Calculated properties

Within HSE06, Rb3VCO8 [Cm] is found to have a lattice constant a of 9.345 angstrom, a unit-cell parameter b of 9.682 angstrom and a unit-cell parameter c of 5.903 angstrom.
MgPb3S2Se2 [R-3m] was studied in HSE06, where its lattice constant a equals 4.142 angstrom, its unit-cell parameter c equals 41.35 angstrom, its theoretical density equals 7.038 g/cm³, its average nearest-neighbor distance equals 2.916 angstrom and its shortest interatomic distance equals 2.744 angstrom.
Within r2SCAN, PtAu2 [I4/mmm, No. 139] is found to have a lattice constant a of 2.885 angstrom and a unit-cell parameter c of 12.03 angstrom.
Within r2SCAN, CaMgSc2Zn4 [R-3m] is found to have a lattice constant a of 4.752 angstrom, a unit-cell parameter c of 23.73 angstrom, a theoretical density of 4.465 g/cm³, an average nearest-neighbor distance of 2.852 angstrom and a shortest interatomic distance of 2.819 angstrom.
Within r2SCAN+D3(BJ), Br at the Se position (site 2 of 2) in InGa5Se2S4 [Cm, No. 8] (1 in every 6 substituted) is found to have a lattice constant a of 15.96 angstrom, a unit-cell parameter b of 3.702 angstrom, a unit-cell parameter c of 11.59 angstrom, a mean dopant-site bond length (CN = 3) of 2.634 angstrom and a change in cell volume per atom of 0.254 %.
Within r2SCAN, Al substituting for Zn (site 4 of 5) in MgHg2Zn5S8 [P3m1] (1 in 15) is found to have a lattice constant a of 3.910 angstrom, a unit-cell parameter c of 26.10 angstrom, a mean dopant-site bond length (CN = 4) of 2.297 angstrom and a change in cell volume per atom of 0.760 %.
calcium tungstate [C2/c, No. 15] was studied in r2SCAN, where its lattice constant a equals 7.430 angstrom, its unit-cell parameter b equals 11.36 angstrom and its unit-cell parameter c equals 5.256 angstrom.
RuPS [P21/c, No. 14] was studied in HSE06, where its lattice constant a equals 5.696 angstrom, its unit-cell parameter b equals 5.743 angstrom and its unit-cell parameter c equals 5.767 angstrom.
LaZnRhGe2 [I-4m2, No. 119] was studied in r2SCAN, where its lattice constant a equals 4.207 angstrom, its unit-cell parameter c equals 10.71 angstrom, its theoretical density equals 7.930 g/cm³, its average nearest-neighbor distance equals 2.662 angstrom and its shortest interatomic distance equals 2.516 angstrom.
Ir4Ru [I4/m] was studied in r2SCAN, where its lattice constant a equals 6.070 angstrom, its unit-cell parameter c equals 3.837 angstrom, its theoretical density equals 20.44 g/cm³, its average nearest-neighbor distance equals 2.701 angstrom and its average distance between Ru and its 12 nearest neighbours equals 2.711 angstrom.
S at the O position in Y2BiO2 [I4/mmm, No. 139] (1 in every 10 substituted) was studied in r2SCAN, where its lattice constant a equals 3.935 angstrom, its unit-cell parameter c equals 13.60 angstrom, its mean dopant-site bond length (CN = 4) equals 2.506 angstrom and its change in cell volume per atom equals 4.324 %.
Ga at the In position in MgZr2In [P4/mmm, No. 123] (1 in every 8 substituted) was studied in r2SCAN, where its lattice constant a equals 4.414 angstrom, its unit-cell parameter c equals 4.435 angstrom, its mean dopant-site bond length (CN = 12) equals 3.080 angstrom and its change in cell volume per atom equals -1.060 %.